Relaxed structures from a DFT study of SiH3(NiPr2) adsorbed on Si0.5Ge0.5(100)-(2×1), with one Cl on each dimer atom

They can include metastable forms and reference structures, such as a clean host or a free molecule. Learned potentials proposed many of the starting structures, and made any amorphous part.

A slab (C6Cl8Ge28H33NSi29), relaxed in r2SCAN+rVV10 with the first 32 atoms held:
105
Lattice="11.0667 0 0 0 11.0667 0 0 0 32" pbc="T T F"
H 3.596 0.844 5.008
H 9.13 0.837 5.006
H 4.705 1.918 5.013
H 10.255 1.961 5.027
H 0.814 3.579 5.035
H 6.37 3.603 5.013
H 1.926 4.693 5.019
H 7.489 4.716 5.039
H 9.122 6.337 5.039
H 3.593 6.367 5
H 4.722 7.495 5.027
H 10.248 7.492 5.04
H 0.82 9.111 5.042
H 6.348 9.117 5.04
H 1.931 10.231 5.012
H 7.464 10.232 5.009
Ge 2.767 0 5.954
Ge 8.3 0 5.954
Si 0 2.767 5.954
Ge 5.533 2.767 5.954
Ge 2.767 5.533 5.954
Si 8.3 5.533 5.954
Si 0 8.3 5.954
Si 5.533 8.3 5.954
Si 1.383 1.383 7.337
Ge 6.917 1.383 7.337
Si 4.15 4.15 7.337
Ge 9.683 4.15 7.337
Si 1.383 6.917 7.337
Si 6.917 6.917 7.337
Ge 4.15 9.683 7.337
Ge 9.683 9.683 7.337
Si 2.725 2.804 8.668
Si 0.047 5.514 8.696
Ge 5.537 5.533 8.717
Ge 2.753 8.281 8.735
Si 8.258 8.301 8.682
Si 5.546 11.048 8.709
Ge 0.002 0.044 8.757
Ge 8.331 2.743 8.779
Ge 4.115 1.383 9.986
Ge 9.66 6.897 9.986
Si 1.366 4.127 10.12
Si 6.937 4.163 10.061
Si 1.401 9.703 10.059
Si 9.714 1.401 10.215
Ge 4.163 6.923 10.208
Ge 6.903 9.665 10.156
Ge 5.538 2.773 11.368
Si 8.28 5.54 11.373
Ge 11.054 8.322 11.363
Si 2.771 11.057 11.375
Si 0.034 2.767 11.563
Ge 2.729 5.493 11.589
Si 5.536 8.307 11.63
Ge 8.336 11.061 11.612
Si 1.433 1.297 12.82
Si 6.968 6.845 12.845
Ge 6.833 1.414 12.928
Ge 4.219 4.099 12.931
Ge 9.654 4.229 12.861
Ge 1.296 6.967 12.916
Si 9.771 9.628 12.89
Si 4.103 9.768 12.851
Si 5.014 0.446 14.132
Ge 3.269 2.182 14.108
Ge 7.762 3.325 14.132
Si 6.038 5.094 14.123
Si 10.549 6.039 14.142
Ge 8.812 7.78 14.082
Ge 2.241 8.885 14.093
Si 0.474 10.614 14.075
Cl 11.044 0.089 15.986
Cl 5.553 5.625 16.039
Cl 2.716 2.695 16.138
Cl 11.015 5.543 16.07
Cl 8.255 8.318 16.101
Cl 2.744 8.409 16.144
Cl 5.496 11.011 16.056
Cl 8.279 2.839 16.177
H 0.051 2.657 17.628
H 8.512 10.925 18.078
H 1.98 0.496 18.207
C 11.007 2.989 18.66
H 10.582 3.995 18.656
H 10.144 9.228 18.713
H 1.478 9.931 18.651
H 9.131 2.026 18.924
C 1.833 10.884 19.048
H 0.935 3.054 19.108
Si 9.445 10.466 19.14
N 10.593 0.654 19.397
C 10.1 2.039 19.438
H 2.799 10.712 19.529
C 0.828 0.394 20.04
H 8.61 10.106 20.327
H 1.212 1.362 20.376
H 9.417 3.543 20.845
C 9.854 2.542 20.862
H 0.352 9.569 20.998
C 0.698 10.57 21.275
H 9.171 1.878 21.395
H 10.786 2.6 21.428
H 1.663 10.454 21.772
H 11.054 10.989 21.989

A slab (C6Cl8Ge28H33NSi29), relaxed in r2SCAN+rVV10 with the first 32 atoms held:
105
Lattice="11.0667 0 0 0 11.0667 0 0 0 32" pbc="T T F"
H 3.596 0.844 5.008
H 9.13 0.837 5.006
H 4.705 1.918 5.013
H 10.255 1.961 5.027
H 0.814 3.579 5.035
H 6.37 3.603 5.013
H 1.926 4.693 5.019
H 7.489 4.716 5.039
H 9.122 6.337 5.039
H 3.593 6.367 5
H 4.722 7.495 5.027
H 10.248 7.492 5.04
H 0.82 9.111 5.042
H 6.348 9.117 5.04
H 1.931 10.231 5.012
H 7.464 10.232 5.009
Ge 2.767 0 5.954
Ge 8.3 0 5.954
Si 0 2.767 5.954
Ge 5.533 2.767 5.954
Ge 2.767 5.533 5.954
Si 8.3 5.533 5.954
Si 0 8.3 5.954
Si 5.533 8.3 5.954
Si 1.383 1.383 7.337
Ge 6.917 1.383 7.337
Si 4.15 4.15 7.337
Ge 9.683 4.15 7.337
Si 1.383 6.917 7.337
Si 6.917 6.917 7.337
Ge 4.15 9.683 7.337
Ge 9.683 9.683 7.337
Si 2.725 2.804 8.668
Si 0.047 5.514 8.697
Ge 5.537 5.533 8.716
Ge 2.753 8.28 8.735
Si 8.259 8.301 8.682
Si 5.546 11.047 8.71
Ge 0.001 0.043 8.756
Ge 8.332 2.743 8.779
Ge 4.114 1.382 9.986
Ge 9.662 6.898 9.989
Si 1.366 4.126 10.121
Si 6.938 4.164 10.059
Si 1.399 9.702 10.058
Si 9.715 1.399 10.214
Ge 4.164 6.923 10.207
Ge 6.905 9.664 10.156
Ge 5.539 2.775 11.364
Si 8.281 5.54 11.373
Ge 11.057 8.322 11.368
Si 2.767 11.056 11.374
Si 0.035 2.764 11.563
Ge 2.73 5.493 11.589
Si 5.537 8.306 11.629
Ge 8.339 11.06 11.612
Si 1.433 1.296 12.825
Si 6.969 6.845 12.846
Si 4.102 9.769 12.844
Ge 6.833 1.415 12.921
Ge 4.221 4.099 12.929
Ge 9.655 4.226 12.859
Ge 1.3 6.965 12.922
Si 9.774 9.629 12.896
Si 5.015 0.446 14.121
Ge 3.271 2.184 14.107
Ge 7.763 3.322 14.128
Si 6.041 5.091 14.121
Si 10.553 6.032 14.143
Ge 8.818 7.774 14.082
Ge 2.25 8.884 14.099
Si 0.478 10.61 14.085
Cl 11.04 0.07 15.999
Cl 5.565 5.623 16.04
Cl 5.496 10.997 16.04
Cl 2.715 2.699 16.131
Cl 11.011 5.537 16.074
Cl 8.269 8.29 16.112
Cl 2.77 8.412 16.148
Cl 8.276 2.836 16.172
H 5.618 8.476 17.607
H 7.763 10.506 17.891
H 7.453 1.093 18.422
H 3.296 0.39 18.467
C 5.624 8.148 18.647
H 5.123 7.178 18.705
C 7.79 0.108 18.752
H 5.143 1.954 18.764
H 6.662 7.998 18.952
H 8.827 0.199 19.086
H 3.886 9.256 19.158
Si 4.431 0.783 19.337
N 5.502 10.505 19.426
C 4.911 9.162 19.538
C 6.898 10.654 19.875
H 7.252 9.655 20.145
H 3.851 1.229 20.641
H 6.717 1.495 20.899
H 4.313 7.703 21.029
C 4.823 8.667 20.983
C 7.019 0.467 21.119
H 5.817 8.534 21.417
H 8.052 0.499 21.471
H 4.273 9.377 21.603
H 6.388 0.094 21.927

A slab (C6Cl8Ge28H33NSi29), relaxed in r2SCAN+rVV10 with the first 32 atoms held:
105
Lattice="11.0667 0 0 0 11.0667 0 0 0 32" pbc="T T F"
H 3.596 0.844 5.008
H 9.13 0.837 5.006
H 4.705 1.918 5.013
H 10.255 1.961 5.027
H 0.814 3.579 5.035
H 6.37 3.603 5.013
H 1.926 4.693 5.019
H 7.489 4.716 5.039
H 9.122 6.337 5.039
H 3.593 6.367 5
H 4.722 7.495 5.027
H 10.248 7.492 5.04
H 0.82 9.111 5.042
H 6.348 9.117 5.04
H 1.931 10.231 5.012
H 7.464 10.232 5.009
Ge 2.767 0 5.954
Ge 8.3 0 5.954
Si 0 2.767 5.954
Ge 5.533 2.767 5.954
Ge 2.767 5.533 5.954
Si 8.3 5.533 5.954
Si 0 8.3 5.954
Si 5.533 8.3 5.954
Si 1.383 1.383 7.337
Ge 6.917 1.383 7.337
Si 4.15 4.15 7.337
Ge 9.683 4.15 7.337
Si 1.383 6.917 7.337
Si 6.917 6.917 7.337
Ge 4.15 9.683 7.337
Ge 9.683 9.683 7.337
Si 2.725 2.804 8.668
Si 0.047 5.513 8.697
Ge 5.536 5.533 8.717
Ge 2.753 8.28 8.735
Si 8.258 8.302 8.682
Si 5.545 11.048 8.709
Ge 0.002 0.043 8.757
Ge 8.331 2.743 8.779
Ge 4.114 1.382 9.988
Ge 9.661 6.898 9.986
Si 1.366 4.126 10.121
Si 6.937 4.162 10.06
Si 1.402 9.702 10.059
Si 9.715 1.401 10.215
Ge 4.162 6.922 10.208
Ge 6.903 9.665 10.156
Ge 5.537 2.773 11.369
Si 8.281 5.54 11.371
Ge 11.057 8.322 11.364
Si 2.77 11.055 11.379
Si 0.035 2.767 11.566
Ge 2.727 5.492 11.591
Si 5.535 8.307 11.628
Ge 8.337 11.062 11.611
Si 1.433 1.296 12.826
Si 6.967 6.845 12.838
Ge 6.835 1.415 12.928
Ge 4.218 4.097 12.933
Ge 9.654 4.231 12.86
Ge 1.294 6.965 12.921
Si 9.772 9.627 12.888
Si 4.103 9.766 12.852
Si 5.017 0.444 14.131
Ge 3.27 2.18 14.115
Ge 7.761 3.33 14.127
Si 6.037 5.097 14.118
Si 10.542 6.042 14.146
Ge 8.806 7.783 14.079
Ge 2.245 8.88 14.101
Si 0.476 10.607 14.077
Cl 11.038 0.073 15.992
Cl 5.562 5.639 16.034
Cl 2.719 2.684 16.146
Cl 10.999 5.554 16.08
Cl 8.258 8.337 16.096
Cl 5.507 10.995 16.052
Cl 8.277 2.857 16.173
Cl 2.74 8.405 16.153
H 8.349 10.85 17.576
H 10.399 8.929 18.127
H 5.885 7.894 18.285
C 8.223 0.141 18.598
H 7.72 1.11 18.564
H 10.069 7.264 18.602
H 7.696 6.338 18.776
H 6.428 10.117 18.926
H 9.214 0.301 19.031
C 10.351 8.249 18.979
Si 6.94 7.52 19.262
H 0.281 8.172 19.42
N 7.992 8.872 19.42
C 7.401 10.219 19.422
C 9.338 8.739 20.009
H 9.644 9.739 20.328
H 6.245 7.098 20.517
H 6.637 0.651 20.793
C 7.142 10.75 20.833
H 9.075 6.817 20.992
C 9.34 7.847 21.25
H 6.516 10.058 21.399
H 8.078 10.89 21.38
H 10.333 7.822 21.704
H 8.627 8.206 21.993

A slab (C6Cl8Ge28H33NSi29), relaxed in r2SCAN+rVV10 with the first 32 atoms held:
105
Lattice="11.0667 0 0 0 11.0667 0 0 0 32" pbc="T T F"
H 3.596 0.844 5.008
H 9.13 0.837 5.006
H 4.705 1.918 5.013
H 10.255 1.961 5.027
H 0.814 3.579 5.035
H 6.37 3.603 5.013
H 1.926 4.693 5.019
H 7.489 4.716 5.039
H 9.122 6.337 5.039
H 3.593 6.367 5
H 4.722 7.495 5.027
H 10.248 7.492 5.04
H 0.82 9.111 5.042
H 6.348 9.117 5.04
H 1.931 10.231 5.012
H 7.464 10.232 5.009
Ge 2.767 0 5.954
Ge 8.3 0 5.954
Si 0 2.767 5.954
Ge 5.533 2.767 5.954
Ge 2.767 5.533 5.954
Si 8.3 5.533 5.954
Si 0 8.3 5.954
Si 5.533 8.3 5.954
Si 1.383 1.383 7.337
Ge 6.917 1.383 7.337
Si 4.15 4.15 7.337
Ge 9.683 4.15 7.337
Si 1.383 6.917 7.337
Si 6.917 6.917 7.337
Ge 4.15 9.683 7.337
Ge 9.683 9.683 7.337
Si 2.725 2.804 8.668
Si 0.046 5.513 8.696
Ge 5.537 5.535 8.717
Ge 2.755 8.279 8.737
Si 8.257 8.301 8.682
Si 5.545 11.047 8.708
Ge 0.001 0.043 8.757
Ge 8.334 2.743 8.781
Ge 4.115 1.382 9.984
Ge 9.656 6.893 9.985
Si 1.366 4.128 10.12
Si 6.94 4.166 10.058
Si 1.4 9.702 10.058
Si 9.717 1.399 10.22
Ge 4.166 6.923 10.215
Ge 6.9 9.664 10.156
Ge 5.54 2.777 11.356
Si 8.277 5.543 11.38
Ge 11.052 8.317 11.357
Si 2.766 11.058 11.373
Si 0.043 2.763 11.568
Ge 2.736 5.485 11.592
Si 5.536 8.313 11.64
Ge 8.329 11.061 11.612
Si 1.463 1.312 12.832
Ge 6.821 1.419 12.921
Ge 4.213 4.07 12.928
Ge 9.654 4.223 12.859
Si 6.967 6.848 12.861
Ge 1.299 6.966 12.91
Si 9.767 9.622 12.882
Si 4.099 9.783 12.852
Si 0.469 10.621 14.049
Si 4.996 0.471 14.136
Ge 7.758 3.323 14.128
Si 6.025 5.084 14.116
Si 10.559 6.028 14.137
Ge 8.823 7.773 14.097
Ge 2.237 8.889 14.088
Ge 3.256 2.201 14.169
H 2.838 2.619 15.577
Cl 10.956 0.097 15.945
Cl 5.521 5.585 16.04
Cl 5.586 10.957 16.013
Cl 11.051 5.507 16.06
Cl 8.305 8.289 16.137
Cl 2.73 8.389 16.142
Cl 8.264 2.849 16.18
H 2.766 0.471 17.01
H 1.458 2.465 17.623
Si 2.285 1.338 18.104
H 0.354 9.132 18.288
H 10.262 1.897 18.511
H 2.659 9.885 18.723
H 9.8 0.215 18.801
Cl 4.028 2.229 18.831
N 1.418 0.393 19.208
C 10.12 1.139 19.285
C 0.784 9.058 19.288
H 1.182 8.049 19.416
C 1.892 10.089 19.479
H 9.318 1.479 19.944
H 11.049 9.191 20.019
C 0.346 0.924 20.069
H 0.967 3.005 20.084
H 0.153 0.161 20.829
C 0.776 2.196 20.794
C 2.556 9.969 20.849
H 3.372 10.687 20.944
H 2.96 8.964 20.989
H 1.689 2.029 21.367
H 11.058 2.534 21.474
H 1.843 10.15 21.656

A slab (C6Cl8Ge28H33NSi29), relaxed in r2SCAN+rVV10 with the first 32 atoms held:
105
Lattice="11.0667 0 0 0 11.0667 0 0 0 32" pbc="T T F"
H 3.596 0.844 5.008
H 9.13 0.837 5.006
H 4.705 1.918 5.013
H 10.255 1.961 5.027
H 0.814 3.579 5.035
H 6.37 3.603 5.013
H 1.926 4.693 5.019
H 7.489 4.716 5.039
H 9.122 6.337 5.039
H 3.593 6.367 5
H 4.722 7.495 5.027
H 10.248 7.492 5.04
H 0.82 9.111 5.042
H 6.348 9.117 5.04
H 1.931 10.231 5.012
H 7.464 10.232 5.009
Ge 2.767 0 5.954
Ge 8.3 0 5.954
Si 0 2.767 5.954
Ge 5.533 2.767 5.954
Ge 2.767 5.533 5.954
Si 8.3 5.533 5.954
Si 0 8.3 5.954
Si 5.533 8.3 5.954
Si 1.383 1.383 7.337
Ge 6.917 1.383 7.337
Si 4.15 4.15 7.337
Ge 9.683 4.15 7.337
Si 1.383 6.917 7.337
Si 6.917 6.917 7.337
Ge 4.15 9.683 7.337
Ge 9.683 9.683 7.337
Si 2.724 2.806 8.668
Si 0.047 5.515 8.694
Ge 5.534 5.533 8.715
Ge 2.753 8.28 8.739
Si 8.258 8.302 8.682
Si 5.547 11.048 8.708
Ge 0.002 0.044 8.756
Ge 8.333 2.739 8.782
Ge 4.115 1.383 9.983
Ge 9.665 6.901 9.984
Si 1.363 4.129 10.119
Si 6.936 4.164 10.055
Si 1.398 9.703 10.061
Si 9.717 1.396 10.222
Ge 4.164 6.921 10.213
Ge 6.904 9.668 10.156
Ge 5.536 2.777 11.362
Si 8.28 5.542 11.36
Ge 11.049 8.33 11.37
Si 2.771 11.058 11.371
Si 0.034 2.772 11.566
Ge 2.718 5.496 11.594
Si 5.544 8.305 11.629
Ge 8.345 11.049 11.622
Si 1.436 1.298 12.82
Si 7.002 6.86 12.837
Si 4.101 9.763 12.841
Ge 6.839 1.419 12.916
Ge 4.211 4.097 12.928
Ge 9.649 4.242 12.852
Ge 1.282 6.972 12.922
Si 9.756 9.596 12.919
Si 5.026 0.438 14.108
Ge 3.279 2.173 14.116
Ge 7.755 3.338 14.121
Si 6.038 5.111 14.083
Ge 2.241 8.888 14.098
Si 0.468 10.617 14.067
Si 10.529 6.049 14.151
Ge 8.787 7.784 14.166
H 8.341 8.164 15.576
Cl 11.034 0.152 15.963
Cl 0.037 5.408 16.015
Cl 5.558 5.69 15.997
Cl 5.551 10.956 16.017
Cl 2.77 2.664 16.162
Cl 8.231 2.894 16.189
Cl 2.754 8.415 16.151
H 8.345 6.207 17.648
H 6.679 8.035 17.566
Cl 10.152 8.432 17.905
H 5.284 8.767 18.349
C 6.343 8.533 18.48
H 6.9 9.466 18.58
H 6.139 5.726 18.779
Si 9.068 6.861 18.759
H 10.103 5.996 19.358
H 4.703 6.542 19.408
C 5.76 6.341 19.598
C 6.553 7.641 19.701
N 7.981 7.37 19.956
H 5.847 5.763 20.518
H 8.987 9.848 20.493
H 6.181 8.189 20.571
H 9.601 7.571 21.216
C 8.542 7.858 21.227
C 8.486 9.381 21.341
H 7.454 9.739 21.372
H 8.975 9.712 22.26
H 7.993 6.089 22.35
C 7.898 7.173 22.429
H 6.837 7.419 22.505
H 8.378 7.499 23.354

A slab (C6Cl8Ge28H33NSi29), relaxed in r2SCAN+rVV10 with the first 32 atoms held:
105
Lattice="11.0667 0 0 0 11.0667 0 0 0 32" pbc="T T F"
H 3.596 0.844 5.008
H 9.13 0.837 5.006
H 4.705 1.918 5.013
H 10.255 1.961 5.027
H 0.814 3.579 5.035
H 6.37 3.603 5.013
H 1.926 4.693 5.019
H 7.489 4.716 5.039
H 9.122 6.337 5.039
H 3.593 6.367 5
H 4.722 7.495 5.027
H 10.248 7.492 5.04
H 0.82 9.111 5.042
H 6.348 9.117 5.04
H 1.931 10.231 5.012
H 7.464 10.232 5.009
Ge 2.767 0 5.954
Ge 8.3 0 5.954
Si 0 2.767 5.954
Ge 5.533 2.767 5.954
Ge 2.767 5.533 5.954
Si 8.3 5.533 5.954
Si 0 8.3 5.954
Si 5.533 8.3 5.954
Si 1.383 1.383 7.337
Ge 6.917 1.383 7.337
Si 4.15 4.15 7.337
Ge 9.683 4.15 7.337
Si 1.383 6.917 7.337
Si 6.917 6.917 7.337
Ge 4.15 9.683 7.337
Ge 9.683 9.683 7.337
Si 2.725 2.806 8.668
Si 0.049 5.515 8.695
Ge 5.535 5.532 8.716
Ge 2.752 8.28 8.738
Si 8.259 8.302 8.681
Si 5.548 11.049 8.708
Ge 0.003 0.044 8.757
Ge 8.333 2.737 8.78
Ge 4.118 1.387 9.984
Ge 9.665 6.901 9.984
Si 1.366 4.129 10.12
Si 6.936 4.16 10.054
Si 1.398 9.702 10.062
Si 9.717 1.396 10.221
Ge 4.16 6.918 10.212
Ge 6.905 9.666 10.154
Ge 5.534 2.781 11.37
Si 8.283 5.535 11.355
Ge 11.047 8.33 11.371
Si 2.775 11.059 11.368
Si 0.036 2.772 11.566
Ge 2.721 5.492 11.601
Si 5.543 8.3 11.622
Ge 8.343 11.05 11.619
Si 1.441 1.298 12.815
Si 6.995 6.847 12.823
Si 4.106 9.763 12.836
Ge 6.838 1.418 12.916
Ge 4.215 4.1 12.948
Ge 9.652 4.239 12.855
Ge 1.276 6.966 12.923
Si 9.751 9.599 12.919
Si 5.03 0.433 14.114
Ge 3.279 2.168 14.122
Ge 7.76 3.331 14.122
Si 6.049 5.111 14.107
Ge 8.774 7.778 14.141
Ge 2.241 8.887 14.081
Si 0.471 10.615 14.058
Si 10.52 6.052 14.157
H 8.27 8.134 15.536
Cl -0.001 0.161 15.963
Cl 11.06 5.457 16.045
Cl 5.627 5.7 16.025
Cl 5.565 10.947 16.019
Cl 2.767 8.428 16.136
Cl 2.76 2.651 16.169
Cl 8.263 2.859 16.176
H 10.489 8.333 16.956
H 8.508 9.695 17.358
Si 9.51 8.792 17.96
H 8.856 0.757 18.235
Cl 8.433 7.066 18.441
H 1.145 7.764 18.379
H 1.747 10.257 18.511
H 10.477 1.209 18.771
C 9.486 0.908 19.113
N 10.247 9.594 19.259
C 0.895 7.795 19.441
H 0.123 7.05 19.642
H 7.505 10.081 19.61
C 1.554 10.211 19.585
H 9.057 1.729 19.692
H 1.269 0.142 19.923
C 0.458 9.188 19.873
H 1.792 7.51 19.993
C 9.557 10.704 19.956
H 2.481 9.936 20.093
C 8.174 10.289 20.449
H 10.172 10.92 20.837
H 7.722 0.021 21.039
H 0.288 9.155 20.959
H 8.234 9.389 21.064
